Calculated properties

crystal	space group	method	remark	result
cubic Mn-Fe-Co-Pt compound MnFeCoPt	F-43m	r2SCAN meta-GGA	-	highest magnetic moment on any atom 3.83 Bohr magnetons; magnetization 2.10 T; unsigned degree of spin polarisation at E_F 41 %; energy of the lowest non-ferromagnetic order relative to the ferromagnetic state 118 meV per magnetic atom
cubic Nb₃Sb (niobium antimonide)	Pm-3n	r2SCAN meta-GGA	-	net spin moment 0.0 μB/atom
CdCoVO4	Imma	r2SCAN meta-GGA	-	cell volume per atom 12 Å^3/atom
CaCdHf2O6	Pmn21	r2SCAN meta-GGA	-	density 8.00 g cm⁻³; energy above the convex hull of competing phases 11 meV atom⁻¹; cohesive energy 6.50 eV per atom
orthorhombic Cu₂Li₅O₈	Amm2	DFT (PBE)	-	cell volume per atom 10 Å^3/atom
hexagonal Sr₃Ni₄O₁₂ (strontium nickel oxide)	P-6m2	r2SCAN+U	the magnetic order is undecided	highest magnetic moment on any atom 0.47 Bohr magnetons; magnetization 0.10 T; unsigned degree of spin polarisation at E_F 95 %; energy of the lowest non-ferromagnetic order relative to the ferromagnetic state 2 meV per magnetic atom
cubic Sc-Cu-Au compound ScCu₄Au	F-43m	r2SCAN meta-GGA	-	cell volume per atom 14 Å^3/atom
AcBeSi	P63/mmc	r2SCAN meta-GGA	-	B_0 75 GPa
rhombohedral I₂La₂Te	R-3m	r2SCAN+D3	-	net spin moment 0.0 μB/atom
YCuS2	Pnma	r2SCAN meta-GGA	-	formation energy -1.6 eV per atom
ZrMn2N	P4/mmm	r2SCAN+rVV10	-	net spin moment 0.1 μB/atom
cubic Mn-Pd compound MnPd₃	Fm-3m	r2SCAN meta-GGA	-	formation energy -0.3 eV per atom